Simulation summary

| crystal | space group | functional | result |
|---|---|---|---|
| monoclinic AlIrBr6 | C2 | r2SCAN+rVV10 | electron effective mass 2.40 m0 |
| Ag6Au3In2 | C2/m | DFT-r2SCAN | ε1 at 633 nm -16; imaginary relative permittivity (2nk) at 633 nm 6.6 |
| orthorhombic Ta2Nb3O12 | Pbcn | DFT-r2SCAN | tantalum 5d density of states at the Fermi energy per eV per tantalum atom 1.17; niobium 4d density of states at the Fermi energy per eV per niobium atom 0.80; oxygen 2p density of states at the Fermi energy per eV per oxygen atom 0.041 |
| orthorhombic Ba3Ga2SnSi | Imm2 | DFT-r2SCAN | Drude plasma energy ħΩ_p 2.12 eV; RMS Fermi velocity 4.21 ×10⁵ m/s; λ × ρ0 47.1 ×10⁻¹⁶ Ω m²; minimum plasma frequency 0.73 eV; Drude plasma energy (maximum over directions) 2.93 eV; ρ0λ along the best axis 25.7 ×10⁻¹⁶ Ω m² |